Simulation summary

Q: What does r2SCAN on a learned potential's paths give for Li vacancy migration in alpha-Li₂O (ion charge: 1, path: the easiest)?
A: The barrier height for migration is 0.28 eV.

Task: estimate the r²SCAN result for the (111) surface of LiSCN (Pnma) (ending in half a plane of N over C, from the bulk band edges).
Answer: ionization potential 6.19 eV